Computed values

compound  space group  case  functional  remark  result
polar orthorhombic (Pca21) HfO₂ with Mg on 3.12% of the cation sites and compensating vacancies on 1.56% of the O sites  -  (111) film, -3% biaxial strain, Hf₃₁MgO₆₃ SQS cell, homogeneous polarization switching via the tetragonal phase  GGA-PBEsol  the same calculation in r2SCAN+rVV10 missed its lab check; real films switch at far lower fields  intrinsic coercive field from the maximum slope of the switching path, forward 10.6 MV/cm; intrinsic coercive field for backward switching, from the steepest slope of the energy path 7.3 MV/cm
gaseous WClBr4  -  name: tetrabromochlorotungsten  ωB97M-V without VV10//ωB97X-D3(BJ)  not checked against measurements  electronic contribution to the mean static polarizability 22.9 Å^3
free-standing ZrO₂ slab (parent phase: monoclinic P21/c, orientation: (111), cation layers: 8)  -  surface loading of 4 H₂O for every 49 Å² of each face  one-shot HSE06 on r2SCAN+rVV10 orbitals and geometries  this method missed its lab check; sensitive to the arrangement of H; the k-mesh can miss a band edge  average bulk-referenced IP of the two surfaces 7.14 eV
symmetric [11̄00] tilt GB on the (112̄2) plane in hcp Os  -  -  GGA-PBEsol  not checked against measurements  interfacial work of separation 7.60 J/m2
bare TiN(100)  -  bis(cyclopentadienyl)ruthenium adsorbed on a full inhibitor layer of butylphosphonic acid (bound by BuPO3H2 → PC4H10O3* + ½ H2; 5.6 per nm²), 1.78 nm² cell  transition-state theory on optB88-vdW//r2SCAN+rVV10  not checked against measurements; its electronic state is in doubt; with estimated vibrations  log10(k_des/s⁻¹) for molecular desorption at 150 °C 10.8; log10(k_des/s⁻¹) for molecular desorption at 250 °C 11.9; log10(k_des/s⁻¹) for molecular desorption at 350 °C 12.6
Al(CH₃)₂ClI* → Al(CH₃)₂Cl* + I* on the Al-terminated Al₃Ti(110) surface  -  -  rev-vdW-DF2  -  TS Al···I distance (bond cleavage) 3.38 angstrom; transition-state imaginary-mode wavenumber with immobile slab atoms, sign dropped 49 1/cm; Bader charge on the adsorbate in the transition state (net) -0.85 e; ΔE_ZPE‡ for the forward reaction -0.01 eV
Ia-3 In₂O₃ with 9.5×10²⁰ Cl atoms/cm³ occupying 2.08% of the O positions  -  periodic neutral impurities, r2SCAN lattice of the undoped host, spin-orbit coupling neglected  HSE06 on r2SCAN geometries  this method missed its lab check  calculated bandgap shift of the undoped host with the same number of added electrons and a uniform compensating background -0.108 eV; increase in the optical gap ΔEg,opt (undoped host, equal electron density in jellium) 1.134 eV; optical mass of the pristine host at the same free-electron density with compensating jellium 0.368 m₀; bare plasma energy of the jellium-doped host at the same electron density 1.89 eV
HfZrO4  Pc  Al on Hf's site next to Al on Hf's site, polar orthorhombic phase, Hf and Zr in alternate (001) planes, charge -2, atom: Al with 6 O at 1.89 to 2.17 Å, part of the defect  HSE06 ΔSCF on r2SCAN geometries  such values missed their lab check, which had only other elements  Al 2p core-level shift with respect to Al_Hf in the -1 charge state -0.30 eV
gas-phase reaction Mo(NtBu)2Br2 → Mo(NtBu)2Br + Br  -  -  r2SCAN-D4//PBE0-D3(BJ)  -  bond dissociation enthalpy (BDE) at 298 K 361.7 kJ/mol
H⁻ formation from gaseous CoH₂F by electron-induced ion-pair dissociation, leaving CoHF⁺  -  -  ωB97M-V//ωB97X-D3(BJ)  not checked against measurements; a ground state's spin is unsure; a species has a lower, rearranged form; spin-contaminated  thermochemical threshold at 0 K 10.44 eV
one W atom on suspended graphene bearing a triple-vacancy defect  -  -  rev-vdW-DF2 on r2SCAN+rVV10 geometries  the same calculation in r2SCAN+rVV10 missed its lab check  E_bind at the most favourable binding site, free-atom reference, positive when bound 9.93 eV; ΔE at the most stable site, relative to an adatom on the defect-free sheet -9.25 eV
gas-phase dissociation PH2(NMe2) → PH(NMe2) + H  -  -  ωB97M-V//ωB97X-D3(BJ)  not checked against measurements  dissociation energy at 0 K 3.14 eV
InGaZnO₄  P2/m  N_O–Zn_Ga pair, Ga and Zn ordered in rows, charge +3, spin 1/2, on the O site with 1 Ga and 3 In at a mean 2.15 Å, about C1 symmetry, nucleus: O with 1 N at 1.35 Å and 3 Zn at 2.07 to 2.19 Å, 1.35 Å from the atom with the most spin  r2SCAN on HSE06 geometries  -  quadrupolar coupling constant χ of oxygen-17 -11.2 MHz; spin density integrated over the atom's Voronoi cell 0.119 electrons
the gas-phase reaction AuMe(C2H4) → AuMe + C2H4  -  -  a collision-limit estimate on r2SCAN-D4//PBE0-D3(BJ)  not checked against measurements  upper limit of log10 k∞ (k∞ in s⁻¹) at 200 °C 3.5; upper limit of log10 k∞ (k∞ in s⁻¹) at 300 °C 5.8; upper limit of log10 k∞ (k∞ in s⁻¹) at 400 °C 7.4
solid W(C5Me5)(C4H6)(NO) (C4H6 has SMILES C=CC=C)  -  molecular crystal, space group P21/c, 4 formula units per primitive cell, hypothetical packing copied from the Mo analogue  rev-vdW-DF2  -  calculated density 1.974 g cm⁻³; lattice repeat distance along the unique axis 13.233 angstrom
amorphous Si₄₀C₄₄H₆₀ (SiC:H, [H] = 42 at.%)  -  reaction Si-C + HF → Si-F + H-C of one molecule with one Si-C bond, for cleavage of one typical Si–C bond of length 1.95 Å, Si center bound to 1 H and 3 C, departing C bound to 4 Si, angles at C of 108°, 109° and 110° to the bond  PBE0-D3(BJ) on r2SCAN+rVV10 geometries  the glass is a bond-switching model; the highest of 2 saddles; a higher saddle may lie on the way  calculated transition-state band gap at Γ 4.30 eV
polar orthorhombic (Pca21) ZrO₂ with Sc on 12.5% of the cation sites and compensating vacancies on 3.12% of the O sites  -  fully relaxed, one Zr₂₈Sc₄O₆₂ SQS, uniform switching through the tetragonal P4_2/nmc structure  HSE06 on r2SCAN+rVV10 geometries  the polar phase is strongly distorted  calculated bandgap energy (at the transition state) 5.3 eV
Co_2/1T-HfS₂ (monolayer)  -  no reaction with the surface  HSE06+D3(BJ)//r2SCAN+rVV10  the same calculation in r2SCAN+rVV10 missed its lab check; rests on an intact structure that is metastable against reacting with the surface  energy of the heaped or upright form less the flat-lying form 1.03 eV
reaction CH4* → CH3* + H* on Al-terminated θ-CuAl2(001) precovered with 8.2 CH3 per nm²  -  surface cell area 1.46 nm²  r2SCAN+rVV10//rev-vdW-DF2  the same calculation in rev-vdW-DF2 missed its lab check on clean surfaces' barriers; the surface itself rearranges; the layer rearranges into a higher form than its reference, and a lower one may exist  transition-state energy relative to the separately adsorbed products 1.21 eV
bare Ru(0001)  -  C atom (bonded to H, 2 C and Ru; one of 6 alike) of intact adsorbed RuCp2, coverage 0.99 per nm²  PBEsol ΔSCF on r2SCAN+rVV10 geometries  not checked against measurements; partly dissociated, with a bond stretched by over 18%; at best metastable, as a reacted form is lower  binding-energy shift ΔEB of the C 1s level from that of C bound to H, 2 C and Ru in gaseous Cp2Ru after addition of the adsorbate-free surface's work function φ -0.31 eV
pristine (1̄11) facet of m-HfO₂  -  C atom (in C3H9Si; bonded to 3 H and Si; one of 3 alike) of reacted SiMe3(NHSiMe3) (split into C3H9Si (on O) and C3H10NSi (on Hf)), surface concentration Γ = 0.76 nm⁻²  r2SCAN ΔSCF on r2SCAN+rVV10 geometries  its lab check passed, but had no case like this; other products may be lower  C 1s binding energy (referenced to the vacuum level of the adsorbate-free surface, calibrated to one measured line) 289.52 eV
first transition state in the aqueous cleavage of the Si-Si bond of Si(OH)3-SiH3 (a cluster model of silicon) by HF  -  4 further explicit waters, etchant at 1 mol/L, associative path; at this point: Si-F forms  B3LYP-D4/C-PCM  -  internuclear distance of the scissile Si–Si bond to the leaving group 2.332 angstrom; magnitude of the imaginary frequency ν‡ 119 1/cm; Si···F distance for the bond being formed 2.286 angstrom; bond angle between the attacking and departing groups 77 degrees
a-Al₂O₃ slab with 7.2 surface OH per nm²  -  reaction C6H6N* + H2 → aniline + H* at a full inhibitor layer of aniline (bound by aniline + OH* → C6H6N* + H2O; 4.5 per nm²), 1.11 nm² supercell  r2SCAN+rVV10  this method missed its lab check on layers' densities and losses; one patch of a glass that a learned potential made; the slab has a lower form  energy barrier with respect to the adsorbed state 1.71 eV; ETS relative to the separated reactants 1.65 eV; reaction energy with the products still adsorbed, referenced to the separated reactants 1.03 eV; reaction energy between isolated reactants and isolated products 1.55 eV; product desorption energy 0.52 eV
electron-induced dipolar dissociation of gaseous TaF(OH) into TaF⁺ and OH⁻  -  -  PBE0-D3(BJ)//ωB97X-D3(BJ)  not checked against measurements; a ground state's spin is unsure  thermochemical threshold at 0 K 11.47 eV
aluminum- and yttrium-doped Pca2_1 Hf₀.₅Zr₀.₅O₂ with the two dopants on 3.12% and 3.12% of the cation sites respectively and 1.56% of the O sites vacant for charge compensation  -  fully relaxed at zero stress, one Hf₁₅Zr₁₅AlYO₆₃ special quasirandom structure, uniform switching path that exchanges the polar and spacer layers  HSE06 on r2SCAN+rVV10 geometries  another path to the same state is lower  calculated bandgap energy (at the transition state) 5.5 eV
Mg₄Ir₇As₆  Im3̄m  r2SCAN-optimized geometry  LAK + Boltzmann transport with a constant mean free path  not checked against measurements  transverse orbital magnetoresistance Δρ/ρ at Bλ = 100 T nm (averaged over three axes) 3.0 %; transverse orbital magnetoresistance Δρ/ρ at Bλ = 1000 T nm (averaged over three axes) 47 %; orbital LMR at B × MFP = 100 T nm (mean of three axes) 1.7 %; orbital LMR at B × MFP = 1000 T nm (mean of three axes) 20 %
tricarbonyl(1,3-cyclohexadiene)ruthenium adsorbed on amorphous SiO2 with 4.1 OH per nm²  -  associative (non-dissociative) adsorption at 0.69 nm⁻²  r2SCAN+rVV10  one small patch, and a learned potential made the glass; the surface is metastable, as it has a lower form  d_min(H···O) for O-H···O hydrogen bonds donated by the surface 1.79 angstrom; largest change in ruthenium-carbon bond length on adsorption -0.049 angstrom; largest change in carbon-oxygen bond length on adsorption 0.021 angstrom
single Sc adatom on free-standing pristine graphene  -  as adsorbed, periodic sheet model with 72 atoms  r2SCAN+rVV10  -  WF, atom side 3.25 eV
the gas-phase dissociative ionization e⁻ + HfBr → Hf⁺ + Br + 2 e⁻  -  -  r2SCAN-D4//ωB97X-D3(BJ)  not checked against measurements; includes a large, rough spin-orbit shift; an atom's spin-orbit lowering may be too small  thermochemical threshold at 0 K 10.97 eV
W₂NiB₂  Immm  crystal structure from r²SCAN, cell edges a, b, c in order of increasing length  HSE06 hybrid DFT  -  Fermi velocity averaged over the Fermi surface 5.22 ×10⁵ m/s
In/Nb co-substituted Pca2₁ ZrO₂ (In on 6.25% of cation sites, Nb on 6.25% of cation sites)  -  fully relaxed, one Zr₂₈In₂Nb₂O₆₄ special quasirandom structure (SQS), single-domain, x_1 along the long axis and x_3 along P, with P referenced to fluorite  r2SCAN meta-GGA  not checked against measurements  elastic tensor component C11 320 GPa; elastic tensor component C22 376 GPa; elastic tensor component C33 370 GPa; elastic tensor component C23 124 GPa; elastic tensor component C13 90 GPa; elastic tensor component C12 123 GPa
decomposition of SiH₃N(CH₃)₂* to N(CH₃)₂* + SiH₃* on the Si-terminated (101̄1) facet of hexagonal-phase MoSi₂  -  -  r2SCAN+rVV10//rev-vdW-DF2  not checked against measurements  ΔE of reaction with adsorbates at infinite separation -1.11 eV